Compound, Case, Functional, Remark, Critical recoil energy [eV], Threshold recoil energy as a multiple of the removal energy without relaxation
bare p(2×2) buckled-dimer (100) surface of silicon modified by adding 5.1 HCl per square nanometer, "recoil ejection of H from the surface, hydrogen at a depth of 0.81 Å from the slab's highest atom, attached through 1 H–Si bond, recoiling perpendicularly outward, 0 K, 1.18 nm² cell", r2SCAN molecular dynamics, this method missed its lab check on differences between elements' cohesive energies, 3.83, 1.06
a-SiO2 with 2.1 OSiMe3 nm⁻² and 2.1 OH nm⁻², "recoil ejection of Si(CH3)3 from the surface, entire Si(CH3)3 fragment knocked perpendicularly away from the surface, initially held by 1 Si–O bond with its Si atom 2.09 Å lower than the highest atom, lateral cell area 1.45 nm², 0 K", r2SCAN molecular dynamics, not checked against measurements; a learned potential made the glass; the threshold for a recoil of one of its atoms alone could be quite different, 11.4, 1.88
reconstructed bare monoclinic HfO2(001) with O then replaced by 2 Br at 0.9 per nm², "recoil ejection of Br from the surface, bromine at the very top of the slab, attached through 1 Br–Hf bond, recoiling perpendicularly outward, 0 K, 1.06 nm² cell", r2SCAN molecular dynamics, not checked against measurements; the fragment may still share charge with the slab where its flight was stopped, 5.92, 1.16